First-principles data

DFT-PBE run on Na3GdBr6 in R3, +0.75% uniaxial strain along [0001] finished: max. atomic spin moment m_s = 6.765 Bohr magnetons, elastic strain energy = 0.080 meV per atom, uniaxial stress (+ tensile, − compressive) = 0.138 GPa